Re_6 cluster on 1L-MoTe2, most stable configuration found, no reaction with the surface by r2SCAN+rVV10 (remark: this method missed its lab check; an atom lies within the surface; includes the cost of raising sunken adatoms to the surface; rests on an intact structure that is metastable against reacting with the surface; the program warned about an electronic state) -> energy to detach one atom as an isolated adatom 2.21 eV